Calculated properties

When GaTa [Cmmm] (+3% uniaxial deformation along [010]) is calculated with LDA, the average DOS within approximately ±0.2 eV of the Fermi level is 0.425 states/eV per atom, the average electron speed at the Fermi level is 5.502 10⁵ m/s, the energy relative to the unstrained structure is 7.671 meV atom⁻¹ and the uniaxial stress (tension positive) is 5.323 GPa.

We ran PBE on rock-salt ScSe [Fm-3m] (+1.6% uniaxial strain along [111]) and found that its average DOS within approximately ±0.2 eV of the Fermi level is 0.644 states/eV per atom, its average electron speed at the Fermi level is 6.181 10⁵ m/s, its energy relative to the unstrained structure is 1.016 meV atom⁻¹ and its uniaxial stress (tension positive) is 0.990 GPa.

When PtCaO2 [R-3m] is calculated with r2SCAN, the average DOS within approximately ±0.2 eV of the Fermi level is 1.563 states/eV per atom and the average electron speed at the Fermi level is 1.757 10⁵ m/s.

When a two-dimensional structure of TaS2 (under an in-plane biaxial strain of +0.8%) is calculated with PBE, the average DOS within approximately ±0.2 eV of the Fermi level is 0.532 states/eV per atom, the energy relative to the unstrained structure is 1.579 meV atom⁻¹ and the average in-plane stress (tensile positive) is 0.902 N/m.

When Y2Pd2Pb [P4/mbm] (-0.5% uniaxial deformation along [001]) is calculated with r2SCAN (remark: doubtful), the average DOS within approximately ±0.2 eV of the Fermi level is 0.498 states/eV per atom.

When delta-WN [P-6m2] (+1.6% biaxial strain in the (0001) plane, other dimensions held) is calculated with revPBE, the average DOS within approximately ±0.2 eV of the Fermi level is 0.524 states/eV per atom and the average electron speed at the Fermi level is 6.902 10⁵ m/s.

We ran PBEsol on Pt6GeTa [P4/mmm] (at p = 1.5 GPa) and found that its average DOS within approximately ±0.2 eV of the Fermi level is 0.575 states/eV per atom.

When CaBi3 [Pm-3m] is calculated with PBEsol (remark: doubtful), the average DOS within approximately ±0.2 eV of the Fermi level is 0.450 states/eV per atom and the average electron speed at the Fermi level is 9.781 10⁵ m/s.